Q: What does r²SCAN give for Sc2SnN (P63/mmc)?
A: The electronic density of states near the Fermi level (within about 0.4 eV) is 0.334 states/eV per atom.

Q: What does GGA-PBEsol give for the (100) face of SbSeTe (C2/m) (6.3 Å film)?
A: The E_vac − EF is 5.25 eV.

Q: What does HSE give for Cd4HgS2Se3 (R3m)?
A: The calculated Eg is 0.98 eV.

Task: estimate the mTASK result for the (100) surface of YSc2N3 (P21/m) (5.6 Å film).
Answer: E_vac − E_CBM 0.52 eV

Task: estimate the EV93 result for the (110) face of CoRh4 (I4/m) (4.2 Å film).
Answer: electronic density of states near the Fermi level (within about 0.2 eV) 1.611 states/eV per atom, spin polarization ratio near the Fermi energy -7.65 % and largest single-site spin moment (m_max) 2.136 Bohr magnetons

Q: What does DFT-LDA give for the (100) surface of MgZnO2 (Pmma) (6.4 Å film)?
A: The IP is 5.51 eV.

Task: estimate the PET-OMAD-S (machine-learned potential) result for the (100) face of BaMg2Sn2 (P4/nmm) (4.9 Å film).
Answer: E_surf 0.64 J/m2

Task: estimate the vdW-DF result for Cr substituting for Ga (site 1 of 2) in GaSe (P-6m2) (1 in 16) (remark: doubtful: it includes the strain energy of another functional's geometry).
Answer: substitutional energy 1.41 eV

Q: What does HSE06+BSE give for BeOSe (P213)?
A: The n(589 nm) with excitonic effects is 3.115.

Q: What does PET-MAD-S 1.6 (machine-learned potential) give for barium-site potassium (K_Ba) in BaHgS4Sn (Ama2) (1 in 4)?
A: The substitutional energy is 3.42 eV.

Task: estimate the SevenNet-0 (machine-learned potential) result for Ir2Co3Ag (P3m1).
Answer: min. optical phonon freq. at Γ (imag. as negative) 39.32 cm-1

Q: What does r²SCAN give for Ag substituting for Zn in ScPt6Zn (P4/mmm) (1 in 4)?
A: The electronic density of states near the Fermi level (within about 0.4 eV) is 0.716 states/eV per atom.

Task: estimate the vdW-DF-cx result for HfLiAu3Hg (Cm) (remark: doubtful: it includes the strain energy of another functional's geometry).
Answer: mixing energy relative to HfAu4Hg and HfLi4Hg in the C2/m structure -132.8 meV per atom

Task: estimate the r²SCAN result for Ti2Se3 (R-3).
Answer: a 6.261 angstrom and c-axis length 17.98 angstrom

Q: What does PET-OMat-S (machine-learned potential) give for BaFe2H6 (P6/mmm)?
A: The elastic stiffness c44 is 20.54 GPa, the ν_VRH is 0.270, the vL (polycrystal) is 4.272 km s⁻¹, the polycrystalline transverse sound velocity is 2.398 km s⁻¹ and the Debye characteristic temperature from elastic data is 364.8 K.

Task: estimate the GGA-PBEsol result for the (100) face of Ni6PdPt2 (P42/mnm) (11.5 Å film).
Answer: net magnetic moment μ 0.60 μB/atom

Task: estimate the HSE result for the (010) face of Mg2ScSn3 (Cmmm) (7.1 Å film).
Answer: electronic density of states near the Fermi level (within about 0.2 eV) 0.294 states/eV per atom

Task: estimate the PET-MAD-S 1.6 (machine-learned potential) result for the (110) face of LaPRh (I41md) (4.3 Å film).
Answer: E_surf 1.21 J/m2

Task: estimate the r2SCAN+rVV10 result for ZrCo4Pd (F-43m).
Answer: electronic density of states near the Fermi level (within about 0.4 eV) 1.017 states/eV per atom, spin polarization ratio near the Fermi energy -63.38 % and largest single-site spin moment (m_max) 1.810 Bohr magnetons

Task: estimate the GGA-PBEsol result for the (110) face of ceria (CeO2) (Fm-3m) (9.5 Å film).
Answer: E_vac − E_CBM 3.28 eV
As measured, CeO2 (Fm-3m) has an electron affinity of 4 eV (from conduction band minimum versus vacuum).

Task: estimate the MACE-MPA-0 (machine-learned potential) result for Ga2Mg3Pd3 (Cmcm).
Answer: GH 18.46 GPa, polycrystalline Young's modulus (Hill) 51.24 GPa, ν_VRH 0.388, vL (polycrystal) 4.003 km s⁻¹, polycrystalline transverse sound velocity 1.711 km s⁻¹ and Debye characteristic temperature from elastic data 221.8 K

Task: estimate the DFT-LDA result for the (100) surface of Mg2Pd (I4/mcm) (9.5 Å film).
Answer: E_vac − EF 3.54 eV

Task: estimate the MACE-MPA-0 (machine-learned potential) result for Cr2VW (Fm-3m).
Answer: bulk modulus 321 GPa

Q: What does GGA-PBEsol give for the (100) face of CeCuOTe (P4/nmm) (12.1 Å film)?
A: The E_vac − EF is 2.53 eV.